Ag2Al2SeS3 in C2, Se on Al's site, in the growth that favours it most
functional: r2SCAN with HSE06 band edges
formation energy E_f of the defect with charge +2 for a Fermi level at the top of the valence band: 2.00 eV
formation energy E_f of the defect with charge +1 for a Fermi level at the top of the valence band: 1.53 eV
formation energy E_f of the defect with charge 0 for a Fermi level at the top of the valence band: 2.47 eV
formation energy E_f of the defect with charge -1 for a Fermi level at the top of the valence band: 3.87 eV
formation energy E_f of the defect with charge -2 for a Fermi level at the top of the valence band: 6.54 eV
formation energy E_f of the defect with charge -3 for a Fermi level at the top of the valence band: 9.22 eV

monoclinic palladium diselenide, (1 1 0)-oriented surface, terminated by a half layer of Pd, with Se beneath
functional: r²SCAN
Pd surface-atom displacement along the outward normal, referenced to the slab center: -1.31 angstrom

LaH2I in R-3m
functional: r2SCAN+rVV10
average volume per atom: 20.7 Å³ per atom

α-quartz germanium oxide, P hopping between interstitial positions, 5+ charge state
functional: r²SCAN
migration energy barrier along the [0 0 1] direction: 2.29 eV
upper bound for the barrier height of long-range 3-D migration: 2.59 eV

Ba2Mg17 in R-3m, (11-20)-oriented surface, terminated by 2 Mg, with Mg beneath
functional: r²SCAN
work function Φ: 3.59 eV

Ca2MgAl2Si3O12 in P-1, (1 0 0)-oriented surface, terminated by 2 O, with MgAlO2 beneath, from the bulk band edges
functional: HSE
valence band maximum below the vacuum level: 8.58 eV

zinc-blende boron monophosphide, (1 1 0)-oriented surface, BP-terminated, with BP beneath, from the bulk band edges
functional: r²SCAN
valence band maximum below the vacuum level: 5.68 eV

AsSF in P2_1/m, F antisite on the S site
functional: r2SCAN+rVV10 with HSE06 band edges
free-to-bound emission linewidth at 300 K (hole capture in charge state -1): 0.48 eV

Zn0.255Pb0.745S in Fm-3m, random substitutional alloy
functional: r2SCAN+rVV10
remark: The cell didn't keep the structure that is given, since its atoms moved up to 0.9 Å from their sites, so its values are those of a distorted form
enthalpy of formation: -0.65 eV atom⁻¹

barium nickel vanadate in R-3, (01-12)-oriented surface, O-terminated, with Ni beneath
functional: r2SCAN+U
O surface-atom displacement along the outward normal, referenced to the slab center: -0.02 angstrom

SrAgSF in P4/nmm, F vacancy
functional: HSE
remark: The perfect crystal gains by a distortion that a defect or a carrier set off in another calculation, so it is probably unstable at 0 K, and these numbers are for the undistorted form
(+/0) donor level above the valence band: 2.30 eV
(+/0) donor level below the conduction band: 0.01 eV

ordered BeSe0.5S0.5 in I-42d, H interstitial
functional: HSE
(+/-) transition level above the valence band: 1.89 eV
(+/-) transition level below the conduction band: 1.80 eV